* (100) orthorhombic Au2SnSe2S surface (space group No. 36): HSE06, as a correction to r²SCAN+rVV10 (remark: the crystal distorts in a learned potential) ionisation energy by HSE06 at the most stable face 5.33 eV, electron affinity by HSE06 4.94 eV
* (11-20) rhombohedral HgInPSe surface (space group No. 160): HSE06, as a correction to r²SCAN+rVV10 ionisation energy by HSE06 at the most stable face 5.56 eV, electron affinity by HSE06 4.83 eV